First-principles data

r²SCAN + spin-orbit coupling predicts that electrons in AsSe2 (space group C2/m) (remark: The undoped crystal's own electrons and holes change the coefficient by 10 μV/K or more up to 10¹⁹ per cm³ at 900 K, and the second set's often at heavier doping and lower temperature too. Those values hang on the gap, and on giving electrons and holes the same relaxation time. r2SCAN usually makes a gap too narrow. HSE06 gives these bands a gap of 1.08 eV) has a thermopower S with 1e+18 carriers/cm³ at 300 K of -404 μV/K, a thermopower S with 1e+19 carriers/cm³ at 300 K of -214 μV/K, a thermopower S with 1e+20 carriers/cm³ at 300 K of -73 μV/K and a thermopower S with 1e+21 carriers/cm³ at 300 K of -38 μV/K.
HSE06 + spin-orbit coupling predicts that electrons in lautite (CuAsS) (space group Pnma) has a thermopower S with 1e+18 carriers/cm³ at 300 K of -443 μV/K, a thermopower S with 1e+19 carriers/cm³ at 300 K of -258 μV/K, a thermopower S with 1e+20 carriers/cm³ at 300 K of -132 μV/K and a thermopower S with 1e+21 carriers/cm³ at 300 K of -35 μV/K.
r²SCAN + spin-orbit coupling gives mobile holes (h⁺) in monoclinic LaSbF8 (space group P2_1/m) (remark: The holes are so heavy that they may hop rather than move in bands, which the calculation assumes) a thermopower S with 1e+18 carriers/cm³ at 300 K of 802 μV/K, a thermopower S with 1e+19 carriers/cm³ at 300 K of 604 μV/K, a thermopower S with 1e+20 carriers/cm³ at 300 K of 406 μV/K and a thermopower S with 1e+21 carriers/cm³ at 300 K of 205 μV/K.
HSE06 + spin-orbit coupling gives electrons in MgCd2S3 (space group Cmc21) a thermopower S with 1e+18 carriers/cm³ at 300 K of -301 μV/K, a thermopower S with 1e+19 carriers/cm³ at 300 K of -126 μV/K and a thermopower S with 1e+20 carriers/cm³ at 300 K of -33 μV/K.